tetragonal VNi6In (space group #123) was studied in PBEsol (remark: doubtful), where its resistivity from phonons at 300 K (in the basal plane) equals 15.58 μΩ cm, its resistivity from phonons at 300 K (along c) equals 15.08 μΩ cm, its electron-phonon coupling constant λ equals 0.049 and its electrons' mean free path at 300 K equals 34.47 nm.
Within mTASK, rhombohedral Y2O3 (space group #167) is found to have a calculated band gap of 6.86 eV. In the lab, Y2O3 (Ia-3) shows a band gap of 5.6 eV (approximate value).
rhombohedral Cd3HgSb4As4 (space group #160) was studied in r2SCAN, where its density of states within about 0.4 eV of the Fermi level equals 0.371 states/eV per atom.
Au3Ag2 (space group C2/m) (+1.2% biaxial strain in the (001) plane) was studied in MGGAC, where its density of states within about 0.2 eV of the Fermi level equals 0.247 states/eV per atom.
Within SG4, orthorhombic Sc4AsP2Te (space group #65) is found to have a density of states within about 0.2 eV of the Fermi level of 0.249 states/eV per atom.
Within TM, trigonal Ru2Ni (space group #164) is found to have a formation energy of 0.17 eV per atom.
Within SOGGA, rhombohedral RuAuF6 (space group #148) (remark: not the ground state) is found to have a formation energy of -1.33 eV per atom.
rhombohedral Mg7S3SeTe3 (space group #160) was studied in PBEsol, where its electron effective mass equals 0.23 electron masses.
Within HSE06, tetragonal ZnAlBSe4 (space group #82) (remark: doubtful) is found to have a hole mass (harmonic mean over directions) of 0.958 m_e.
Within PBEsol+DMFT, monoclinic FeCr2S4 (space group #12) (under biaxial strain of -2.4% in the (001) plane, other dimensions fixed) is found to have a largest lasting moment of a d shell in the paramagnet of 0.497 μB, a largest instantaneous moment of a d shell of 2.004 μB and a mass enhancement of the quasiparticles of 1.529.
Within PET-MAD-S 1.6 (machine-learned potential), orthorhombic Hf2AlSi2 (space group #71) ((010) in-plane biaxial strain of +0.8%) is found to have a lowest optical phonon at the zone centre (negative if imaginary) of 90.46 cm⁻¹.
Within HSE06, Hf2CB (space group I41/amd) is found to have a density of states within about 0.2 eV of the Fermi level of 0.282 states/eV per atom.